[DFT-LDA] MoTa5N6 (P-6) (remark: doubtful): average DOS within approximately ±0.4 eV of the Fermi level = 0.308 states/eV per atom
[r2SCAN+SOC] MgRh6Si4 (P-6m2): average DOS within approximately ±0.4 eV of the Fermi level = 0.353 states/eV per atom